ZrTi3Si4 in Pmmm was studied in DFT (PBE), where its average volume per atom equals 15.6 Å3/atom. Within DFT (PBE), the (110) facet of MoNiSi in F-43m, No. 216 (9.9 Å thin film) is found to have an E_vac − EF of 4.76 eV. Ge2SbGaTeSe4 in P3m1, No. 156 was studied in r2SCAN meta-GGA (remark: doubtful: it includes the strain energy of another functional's geometry), where its ΔEf equals -0.20 eV/atom. Within DFT (PBEsol), the (100) facet of TiSnO4 in I-4m2, No. 119 (3.8 Å thin film) is found to have an ionization potential of 7.77 eV. Within DFT (PBE), the (001) surface of ZnSnO3 in C2/m (15.3 Å film) is found to have an E_vac − E_CBM of 6.04 eV. Within r²SCAN+rVV10, the (110) facet of TiFe in Pm-3m, No. 221 (4.1 Å thin film) (remark: doubtful: it includes the strain energy of another functional's geometry) is found to have a surface formation energy of 3.05 J/m². Within r²SCAN+D3(BJ), a Sb-on-Te substitution (SbTe) (site 2 of 2) in SnSTe in P3m1, No. 156 (substituted fraction x = 1/8) is found to have an energy of substitution of 0.51 eV. Within PET-MAD-S 1.6 (machine-learned potential), a substitutional W dopant (WTa) in alpha-tantalum (substituted fraction x = 1/32) is found to have an energy of substitution of -0.16 eV. A sheet of AlB5N6 in Cm (1 layer) was studied in r²SCAN+rVV10 (remark: doubtful), where its ionization potential equals 5.82 eV. Within DFT (PBEsol), Sn3Si3Ge10 in Imm2, No. 44 (remark: doubtful: it includes the strain energy of another functional's geometry) is found to have an energy relative to the composition-weighted average of Sn3Ge5 and Si3Ge5 in their Amm2 forms of 16.31 meV atom⁻¹. Ga4Al2AsN3P2 in C2 was studied in PBE+D3(BJ) (remark: doubtful: it includes the strain energy of another functional's geometry), where its energy relative to the composition-weighted average of Ga2AlAs2P and Ga2AlN2P in their I-4m2 forms equals 81.93 meV atom⁻¹. The (100) facet of Mg4ZnO5 in C2/m, No. 12 (4.3 Å thin film) was studied in DFT (PBEsol), where its surface formation energy equals 3.01 J/m².